Simulation summary

* As2 In2 Sr1 (P6_3/mmc), -3.6% strain along the [11-20] axis, no transverse cell relaxation: r2SCAN mean nearest-neighbour (NN) spacing 2.768 angstrom, minimum first-shell coordination distance d_min of In 2.681 angstrom, maximum distance from In to its first-shell neighbors 2.769 angstrom
* Cd2Zn2S3Se (P3m1), +1.5% biaxial strain in the (0001) plane, other dimensions held: PBEsol mean nearest-neighbour (NN) spacing 2.419 angstrom, minimum first-shell coordination distance d_min of S 2.322 angstrom, maximum distance from S to its first-shell neighbors 2.525 angstrom
* Co1 Fe3 Li4 O8 (R-3m): PBEsol (remark: doubtful) mean nearest-neighbour (NN) spacing 1.998 angstrom
* Hf1 Nb2 Si4 Ti1 (Pm), +1.5% (100) biaxial strain, out-of-plane dimension fixed: r2SCAN mean nearest-neighbour (NN) spacing 2.528 angstrom, minimum first-shell coordination distance d_min of Nb 2.604 angstrom, maximum distance from Nb to its first-shell neighbors 2.834 angstrom